Computed values

In substituting for Si in plane 1 (site 1, 4 Si neighbors) at the a-Ti0.50Si0.50/Si interface, sample 8 by r²SCAN (VASP, relaxed, spin orbit: False) → E_seg relative to the bulk -0.927 eV, ΔΦBn 0.0611 eV, volume expansion caused by the dopant 5.52 Å^3
Ga substituting for Si on the film side of the interface between Si and amorphous Ti0.50Si0.50 (sample 15, site 10, coordinated by 6 Ti and 2 Si) by HSE06 + SOC → E_seg relative to the bulk -0.76 eV, ΔΦBn -0.081 eV
Se replacing Ge in layer 1 at an amorphous Ti0.50(Si,Ge)0.50 contact to Si0.5Ge0.5 (sample 4, site 2, nearest neighbours: 2 Ti, 2 Ge, 2 Si) by PET-MAD (a learned potential, unrelaxed) → E_seg relative to the bulk -1.40 eV